Computed values

amorphous InGaZnO4 (cooled at 270 K/ps), H atom (of a hydroxyl; nearest O at 0.975 and 2.03 Å; its O has In at 2.10 Å (which has 5 O), Zn at 2.14 Å (4 O), Zn at 2.23 Å (4 O)) at interstitial H (charge +1; as a hydroxyl; nearest metals Zn at 2.3 Å, Zn at 2.6 Å, In at 2.7 Å, Ga at 2.7 Å and Zn at 2.7 Å) | r²SCAN (remark: such values missed their lab check, which had only other elements; a learned potential made the glass) | ²H quadrupolar coupling constant (C_Q): 0.266 MHz | electric field gradient asymmetry parameter: 0.06
a-InGaZnO (In:Ga:Zn = 10:1:1), H atom (neighbours In at 1.83 Å (which has 5 O), In at 2.08 Å (5 O); nearest O at 2.53 and 2.79 Å) at an O vacancy holding two H (charge 0; as two H on metals; the missing O was bonded to 2 Ga and 1 Zn; nearest metals Ga at 1.6 Å, Ga at 2.1 Å, Zn at 2.1 Å, Ga at 3.2 Å and In at 3.5 Å) | LAK on r2SCAN geometries (remark: such values missed their lab check, which had only other elements; a learned potential made the glass; includes a lasting rearrangement of the glass) | ²H quadrupolar coupling constant (C_Q): 0.064 MHz | electric field gradient asymmetry parameter: 0.09